DFT results

[r²SCAN] TiRuO3 (R3c), +2% axial strain along [0001] at fixed cross-section: theoretical Eg (direct) = 0.538 eV
[PBEsol] Pb5C4Ge (P3m1), P = 3 GPa: volume per atom = 19.9 Å3/atom
[GFN1-xTB (tight binding)] 27R-SiC, +0.8% [11-20] uniaxial strain (remark: doubtful): effective mass of electrons = 0.58 m_e [measured: unstrained SiC (phase not stated): electron mass = 0.6 m_e]
[LDA] AlB7N8 (Cmm2), -1.5% axial strain along [100] at fixed cross-section: theoretical Eg (direct) = 3.883 eV
[MS2] L10 AuCu (P4/mmm) (remark: doubtful: it includes the strain energy of another functional's geometry): structural energy difference relative to the P-6m2 form = -101.1 meV/atom
[PBE] Cd2Nb (Fddd): theoretical energy gap = 0.00 eV
[MACE-MPA-0 (machine-learned potential)] BaCaNb2O6 (Imm2): volume per atom = 13.5 Å3/atom
[LDA] InPb2VO6 (Amm2), in the ScPb2VO6 lattice: effective mass of electrons = 1.30 m_e